Simulation summary

formula & space group & method & result \\
\hline
BaNiSi3 & No. 63 & DFT (r2SCAN) & dNN(Ni–Si) 2.33 Å; dNN(Ba–Si) 3.25 Å \\
LuScS2Br2 & No. 25 & r2SCAN+rVV10 & magnitude of CQ(Sc) 4.02 MHz; highest nuclear quadrupole resonance frequency of scandium 0.815 MHz \\